First-principles data

[optB88-vdW] tetragonal Nb4Si3 [I4/mmm]: density of electronic states g(E) within roughly 0.4 eV on either side of the Fermi level = 0.542 states/eV per atom
[rev-vdW-DF2] tetragonal Zr6Sn2O [P4/mnc], neutral missing tin atom, 36-atom supercell: density of electronic states g(E) within roughly 0.4 eV on either side of the Fermi level = 0.816 states/eV per atom
[HSE12s] monoclinic La3GeSe2 [C2/m], silicon-for-germanium substitution, 1 out of 5: density of electronic states g(E) within roughly 0.4 eV on either side of the Fermi level = 0.290 states/eV per atom
[DFT (r2SCAN)] orthorhombic ScNi2Pt3 [Cmmm]: density of electronic states g(E) within roughly 0.4 eV on either side of the Fermi level = 0.901 states/eV per atom
[DFT (PBEsol)] A15 V3Pt [Pm-3n]: density of electronic states g(E) within roughly 0.4 eV on either side of the Fermi level = 1.226 states/eV per atom
[AM05] tetragonal Zr4PtGa [P4/mcc]: density of electronic states g(E) within roughly 0.4 eV on either side of the Fermi level = 1.242 states/eV per atom
[DFT (r2SCAN)] tetragonal Zr3NbAl12 [P4mm], germanium-for-aluminum substitution (site 2 of 8), 1 out of 24: density of electronic states g(E) within roughly 0.4 eV on either side of the Fermi level = 0.304 states/eV per atom
[optPBE-vdW] L12 TiRh3: density of electronic states g(E) within roughly 0.4 eV on either side of the Fermi level = 0.936 states/eV per atom
[DFT (r2SCAN)] rhombohedral La8SbP3Te4 [R-3m], selenium-for-phosphorus substitution, 1 out of 6: density of electronic states g(E) within roughly 0.4 eV on either side of the Fermi level = 0.438 states/eV per atom
[hybrid DFT (HSE06)] trigonal HfNb7C6Si2 [P3m1], tungsten-for-niobium substitution (site 5 of 7), with 3.57% tungsten (remark: doubtful: a reported test of magnetic order or of stability may not show what is said of it): density of electronic states g(E) within roughly 0.4 eV on either side of the Fermi level = 0.309 states/eV per atom
[WC] Nb3Mo3SnGe [R3], neutral N interstitial, 32-atom cell: density of electronic states g(E) within roughly 0.4 eV on either side of the Fermi level = 0.475 states/eV per atom
[DFT (PBEsol)] trigonal Cu2HfAs2 [P-3m1], neutral helium interstitial, 30-atom supercell: density of electronic states g(E) within roughly 0.4 eV on either side of the Fermi level = 0.195 states/eV per atom